At the harmonic transition-state theory on rev-vdW-DF2 level, Zr–Cl bond cleavage in ZrCl* on Al-terminated D0₂₃-ZrAl$_3$(110) (remark: this method missed its lab check on barriers) shows a log10(k$_f$/s⁻¹) at 200 °C of -0.8, a log10(k$_f$/s⁻¹) at 300 °C of 1.5, a log10(k$_f$/s⁻¹) at 400 °C of 3.1 and a 300 °C reverse rate constant per site at unit coverages, log10(k/s⁻¹) of 8.7.

According to DFT-HSE06, scandium substituting for hafnium (Sc$_{Hf}$) in zircon-type HfSiO$_4$ (charge +1, spin 1, about C1 symmetry, nucleus: O with 1 Si at 1.60 Å, 1 Hf at 2.19 Å and 1 Sc at 2.29 Å, 2.73 Å from the atom with the most spin) (remark: a lower, rearranged state exists) has an isotropic ¹⁷O HFCC of -5.38 MHz, an electron–nuclear dipolar coupling constant T for ¹⁷O (A∥ = A$_{iso}$ + 2T) of -4.20 MHz, a N↑ − N↓ in the atom's Voronoi cell of 0.085 electrons, a site-projected net spin of s character (PAW sphere) of 0.002 electrons and an atomic p spin population ρ$_p$ (PAW sphere) of 0.077 electrons.

At the HSE06 on r2SCAN geometries level, an O atom (bonded to 2 In and 1 Ga; 2.79 Å from the defect) at an O vacancy holding two H (charge 0; as two H on metals; the missing O was bonded to 1 In and 2 Ga; nearest metals Ga at 2.0 Å, Ga at 2.2 Å, In at 2.3 Å, Ga at 2.8 Å and Ga at 3.5 Å) in amorphous oxide of In and Ga in the atomic ratio 1:2 (remark: such values missed their lab check; a learned potential made the glass) shows a ¹⁷O C_Q of 4.90 MHz.

At the DFT-r2SCAN level, nickel substituting for niobium (Ni$_{Nb}$) in B-Nb$_2$O$_5$ (remark: this charge state isn't settled) shows an on-site magnetic moment of Ni in the +3 charge state, integrated over the PAW sphere of -0.04 μB, an on-site magnetic moment of Ni in the +2 charge state, integrated over the PAW sphere of -0.09 μB, an on-site magnetic moment of Ni in the 0 charge state, integrated over the PAW sphere of 0.01 μB and an on-site magnetic moment of Ni in the -3 charge state, integrated over the PAW sphere of 1.65 μB.

At the DFT-HSE06 level, an O vacancy near the interface of SiO2 on Si0.75Ge0.25(110) strained to Si (5.1 Å into the amorphous SiO2 from interface 1, at a site bonded to 2 Si) (remark: one site in one model; the carrier is trapped on other atoms nearby; its rebonding leaves an atom further out short of a bond; the defect moves or rebonds away from this site; not converged with the cell's size; this method missed its lab check) shows a U_eff (q = +1) of -1.30 eV.

According to DD-RSH-CAM, iron substituting for beryllium (Fe$_{Be}$) in wurtzite BeO (space group P6$_3$mc, hexagonal) (remark: less sure for a partly filled d or f shell; the host's gap may be too wide; this method missed its lab check) has a (0/+) thermodynamic transition level above the valence band edge of 5.10 eV, a (0/+) thermodynamic transition level below the conduction band edge of 6.57 eV, a (-/0) thermodynamic transition level above the valence band edge of 9.05 eV, a (-/0) thermodynamic transition level below the conduction band edge of 2.61 eV, a (2-/-) thermodynamic transition level above the valence band edge of 10.79 eV and a (2-/-) thermodynamic transition level below the conduction band edge of 0.88 eV.

At the LAK on r2SCAN geometries level, a Zn atom (bonded to 4 O; 3.64 Å from the defect) at interstitial H (charge -1; as H on metal; nearest metals Zn at 1.6 Å, Zn at 1.7 Å, Zn at 3.1 Å, Zn at 3.5 Å and Ga at 3.5 Å) in amorphous oxide of Ga and Zn in the atomic ratio 1:5 (remark: such values missed their lab check; a learned potential made the glass; usually not the lowest form at this charge; includes a lasting rearrangement of the glass) shows a ⁶⁷Zn quadrupole coupling C_Q (eQV_zz/h) of -15.4 MHz.

At the TASK level, W_Ga with added H near the a-SiO$_2$/a-InGaZnO$_4$ interface (0.3 Å into the a-InGaZnO$_4$ from interface 1) (remark: one site in one model; the glass itself may hold the carrier; the passivant doesn't stay bonded at the defect; its depth differs with its charge; not checked against measurements) shows a trap energy E$_T$ − E$_V$ for the +3/+2 transition, with respect to the a-InGaZnO$_4$ valence band of 1.65 eV.

At the PBEsol on HSE06 geometries level, scandium substituting for hafnium next to a hydrogen interstitial (Sc$_{Hf}$–H$_{i}$) in ordered Hf$_{0.5}$Zr$_{0.5}$O$_2$ (space group Pc, monoclinic) (polar orthorhombic phase, Hf and Zr in alternate (001) planes, charge +1, spin 1/2, about C1 symmetry, nucleus: Sc with 7 O at 2.05 to 2.32 Å and 1 H at 2.28 Å, part of the defect, 2.15 Å from the atom with the most spin) (remark: transition-metal guests' couplings missed their lab check) shows a Fermi contact hyperfine coupling of ⁴⁵Sc of -10.8 MHz and a ⁴⁵Sc dipolar hyperfine coupling constant T (A$_∥$ = a$_{iso}$ + 2T) of -0.32 MHz.

At the HISS level, Al-on-Si substitution near the Si$_3$N$_4$/polar Al$_{0.25}$Ga$_{0.75}$N interfaces (1.7 Å deep in a-Si$_3$N$_4$ beyond interface no. 1 (metal-polar Al$_{0.25}$Ga$_{0.75}$N(0001)), site bound to 4 N) (remark: one site in one model; shallow levels aren't counted) shows a stable defect charge at E$_F$ − E$_V$ = 0, with E$_V$ that of Al$_{0.25}$Ga$_{0.75}$N of 1 e and a stable charge q at the Al$_{0.25}$Ga$_{0.75}$N conduction-band edge Fermi level position of -1 e.

At the RPBE//rev-vdW-DF2 level, the reaction SiHCl3* → SiHCl2* + Cl* on Si-terminated Mo3Si(110) precovered with 8.9 Cl per nm² (1.35 nm² cell) (remark: the saddle has no imaginary mode on a rigid slab; the surface itself rearranges; the layer rearranges into a higher form than its reference, and a lower one may exist; DFT didn't follow the whole path; the saddle is mainly another motion than the bond's breaking; it binds differently on the clean surface; the clean surface's value is doubtful) shows a change in transition-state energy from the clean surface, with both energies relative to the gas of 4.71 eV.

According to r2SCAN+rVV10, hydroxylated tetragonal SrTiO$_3$(001) (SrO termination, reconstructed) with Sr-Sr bridging OH and lattice OH, after adsorbing 5.0 HCl per nm² (1.21 nm² surface cell) (remark: a rebuilt layer, which a real surface needn't reach; from a provisional projection) has an initial mean ICOHP of intact Sr–O backbonds, surface Sr later bonded to 1 added Cl of -0.74 eV and a back-bond strength as mean ICOHP after modification, intact Sr–O bonds of surface Sr bonded to 1 added Cl of -0.65 eV.

At the RPBE//rev-vdW-DF2 level, CHCHCCHCCH adsorbed on Ir(100) (remark: the same calculation in rev-vdW-DF2 missed its lab check) shows a ΔE$_{form}$ (ref. CH$_4$(g) and H$_2$(g)) of 6.68 eV.

According to HSE06 ΔSCF on r2SCAN geometries, a Zn atom (neighbours O at 1.92, 1.93, 2.05 and 2.12 Å; nearest metal Ga at 2.78 Å; 3.74 Å from the defect) at an O vacancy (charge +2; the missing O was bonded to 2 Ga and 2 Zn; nearest metals Ga at 1.9 Å, Zn at 2.4 Å, Ga at 2.4 Å, Zn at 2.5 Å and Zn at 3.6 Å) in amorphous In-Ga-Zn-O (In:Ga:Zn = 2:1:3) (remark: not checked against measurements; a learned potential made the glass; includes a lasting rearrangement of the glass; without the cell's charged background, about 0.2 eV higher per unit of positive charge) has a core-electron binding energy shift ΔCEBE of Zn 2p from the Zn mean in the defect-free film of 0.37 eV.

At the HSE06 ΔSCF on r2SCAN+rVV10 geometries level, an In atom (bonded to 3 C, and to O of the surface) of intact adsorbed InMe3 on AlN(10-10) surface with every topmost Al capped by one OH and every topmost N by one H (1.08 nm⁻² coverage) (remark: its lab check passed, but had no case like this; the surface is metastable, as it has a lower form; its calibration, in a metal, may not carry over) shows an In 3d5/2 core ionization energy (relative to the vacuum level of the surface with no adsorbate, calibrated using one experimental peak) of 448.59 eV.

At the DFT-r2SCAN level, a free-standing 2.34 nm thick (110) film of cubic Al$_2$Au (space group Fm-3m, cubic) (11-layer slab) shows a relaxed interlayer spacing d_1,2 (layers numbered from the top) of 2.106 Å, a relaxed interlayer spacing d_2,3 (layers numbered from the top) of 2.122 Å and a relaxed interlayer spacing d_3,4 (layers numbered from the top) of 2.119 Å.

At the RPBE level, cubic SiC (space group F-43m, cubic) (tensile loading in the [210] direction, uniaxial stress state) (remark: not checked against measurements) shows a nominal tensile strain at the stress maximum of 27.5 %.

According to DFT-r2SCAN, fluorine substituting for oxygen next to the oxygen vacancy (F$_{O}$–V$_{O}$) in α-quartz SiO$_2$ (total magnetic moment 0 μB for q = +3 and 1 μB for q = +2, metastable configuration at q = +3) (remark: one charge is never the lowest (negative U); the pair isn't bound at some charges; an unsure charge correction) has a configuration-coordinate difference ΔQ between the q = +3 and q = +2 equilibrium geometries of 4.86 amu^½ Å and a largest atomic displacement between the +3 and +2 charge states of 0.77 Å.

At the HISS level, an interfacial O-vacancy–NH complex at the amorphous SiO$_2$/β-Ga$_2$O$_3$(-201) interface (at a depth of 1.0 Å inside the β-Ga$_2$O$_3$, measured from interface 1) (remark: one site in one model; shallow levels aren't counted; the passivant doesn't stay bonded at the defect; includes a wider rearrangement of the stack; a more oxidized form may be more stable; a charge that is stable in HSE06 wasn't tried in r2SCAN) shows a favored defect charge state with the Fermi level at E$_V$ of β-Ga$_2$O$_3$ of 6 e and a stable charge state at E$_F$ = CBM of β-Ga$_2$O$_3$ of 0.00 e.

According to rev-vdW-DF2, C$_2$H$_5$ adsorbed on the (10-11) facet of Ni$_2$Al$_3$ with Al as the terminating layer has a Bader charge on the adsorbate (net) of -0.75 e, a ΔΦ upon adsorption (1 adsorbate per 1.21 nm²) of 0.01 eV and a wavenumber of the stiffest harmonic adsorbate mode of 2960 cm^-1.

According to r2SCAN with a full core hole, an O atom (neighbours In at 2.04 Å (which has 5 O), In at 2.07 Å (5 O), In at 2.10 Å (5 O)) in amorphous In-Ga-Zn-O (In:Ga:Zn = 10:1:1) (pristine, quenched model 4, 1 eV broadening, energies calibrated against the measured ZnO peak) (remark: not checked against measurements; a learned potential made the glass) has a peak absorption cross section at the oxygen K edge (1st peak out of 3) of 0.88 Mb, a peak absorption cross section at the oxygen K edge (2nd peak out of 3) of 0.84 Mb and an O K-edge absorption cross section at the 3rd of 3 peaks of 0.35 Mb.

At the r2SCAN on HSE06 geometries level, niobium substituting for zirconium next to a hydrogen interstitial (Nb$_{Zr}$–H$_{i}$) in monoclinic ZrO$_2$ (charge -1, spin 1/2, about C1 symmetry, nucleus: Nb with 1 H at 1.77 Å and 7 O at 2.08 to 2.34 Å, part of the defect and with the most spin) shows a N↑ − N↓ in the atom's Voronoi cell of 0.753 electrons.

At the ωB97M-V//r2SCAN+rVV10 level, the reaction NH3(g) + Cl* → NH2* + HCl(g) (exchange with a surface group; the molecule's H atom bonds to the surface group's Cl atom, and the rest of the molecule stays on the surface) at a surface In atom on InN (11-20) surface, otherwise clean (H on an adjacent N, 1.40 nm² surface cell) (remark: not checked against measurements; the reference surface relaxed to a lower form; the surface rearranged as it relaxed) shows a precursor-state adsorption energy before reaction (negative = bound) of -1.78 eV and a ΔE$_{rxn}$ from the separated reactants to the separated products of 1.37 eV.

At the RPBE on rescaled r2SCAN geometries level, a free-standing 0.45 nm diameter [10-10] nanowire of hexagonal TaSi$_2$ (space group P6$_2$22, hexagonal) (9-atom Ta$_3$Si$_6$ repeat unit) (remark: partly reconstructed from the ideal cut) shows a density of states at the Fermi level of 0.548 states/(eV atom).